First-principles data

Formula & Symmetry & Theory & Energy of formation [eV/atom] \\
\hline
Ac2HgF8 & C2/m, #12 & r2SCAN meta-GGA & -3.7 \\
Na2CuBe2O4 & C2/m, #12 & r2SCAN meta-GGA & -2.0 \\
CaMg9Au3 & C2/m, #12 & r2SCAN meta-GGA & -0.3 \\
Na3Li2AlF9 & P-3m1 & r2SCAN meta-GGA & -3.0 \\
TmHg3 & P6_3/mmc, #194 & r2SCAN meta-GGA & -0.4 \\
La3Pd13B2 & P6/mmm, #191 & r2SCAN meta-GGA & -0.7 \\
ScZrTiAl & P4/nmm, #129 & r2SCAN meta-GGA & -0.2 \\
Ca2TbUO6 & R3, #146 & r²SCAN+U & -3.6 \\
Na2Au3Si2 & C2/m, #12 & r2SCAN meta-GGA & -0.3 \\
FrNaPo & P4/nmm, #129 & r²SCAN+rVV10 & -1.1 \\
CaScSn6 & P4/mmm, #123 & r2SCAN meta-GGA & -0.3 \\
Ba3Sr2CaTe6 & C2/m, #12 & r²SCAN+rVV10 & -2.0 \\
Mg2Rh3Ge & Cmmm, #65 & r2SCAN meta-GGA & -0.7 \\
K2MnCl2F2 & I4/mmm & r²SCAN+U & -2.5 \\
NaPd(SO4)2 & C2/m, #12 & r2SCAN meta-GGA & -1.3 \\
FrCuAu2S2 & C2/m, #12 & r²SCAN+rVV10 & -0.5 \\